DFT results

oxygen vacancy (V_O) close to the interface between amorphous SiO$_2$ and amorphous InGaZnO$_4$ (model 2), z = 6.4 Å into a-InGaZnO$_4$ (z = 0 at interface 2), bonding neighbors: 2 Ga, 1 In, 1 Zn by HISS (remark: one site in one model; one charge is only metastable; the glass itself may hold the carrier; includes a wider rearrangement of the stack; not converged with the cell's size; a lower structure may be missing; the same calculation in HSE06 missed its lab check) -> E$_t$ − E$_v$ (+2/0), a-InGaZnO$_4$ 3.98 eV
O interstitial near the amorphous Al$_2$O$_3$/amorphous InGaZnO$_4$ interface, site in a-InGaZnO$_4$ at 1.5 Å from interface no. 1, bound to 1 O in the +2 state and to 1 Al plus 1 Ga in the -2 state by r²SCAN (remark: one site in one model; a metastable level in HSE06; the glass itself may hold the carrier; includes a wider rearrangement of the stack; not converged with the cell's size; the same calculation in HSE06 missed its lab check) -> E$_t$ − E$_v$ (+1/0), a-InGaZnO$_4$ 0.82 eV